We ran SCAN+rVV10 on orthorhombic Cr2MoCo5 in #65 (remark: doubtful: it includes the strain energy of another functional's geometry) and found that its enthalpy of mixing ΔH_mix from the Cmmm end members Cr3Co5 and Mo3Co5 is 85.65 meV/atom.